First-principles data

Q: What does r2SCAN meta-GGA give for a Zn atom (with a share of the trapped electrons; neighbours O at 1.98 and 1.99 Å; nearest metal In at 2.55 Å; 5.41 Å from the defect) at interstitial H (charge -1; as a hydroxyl; nearest metals Ga at 2.5 Å, In at 2.7 Å, Ga at 2.7 Å, In at 2.9 Å and Ga at 3.1 Å) in amorphous multicomponent oxide with In, Ga and Zn cations in a mole ratio of 3:1:1 (remark: a learned potential made the glass; it may ionize in a larger cell; metals trap two of the electrons, and in HSE06 such forms are almost never as stable as charge +1; includes a lasting rearrangement of the glass)?
A: The excess s-electron population in the atomic sphere over that of the same atom in the absence of the defect is 0.07.

Q: What does r2SCAN meta-GGA give for a Ga atom (with a share of the trapped electrons; neighbours O at 1.84, 1.86 and 1.94 Å; nearest metal In at 2.76 Å; 1.69 Å from the defect) at an O vacancy (charge 0; the missing O was bonded to 2 In, 1 Ga and 1 Zn; nearest metals In at 1.4 Å, Ga at 1.7 Å, In at 2.5 Å, Zn at 2.6 Å and In at 3.5 Å) in amorphous In-Ga-Zn oxide (In:Ga:Zn = 10:1:1) (remark: a learned potential made the glass)?
A: The excess s-electron population in the atomic sphere over that of the same atom in the absence of the defect is 0.08.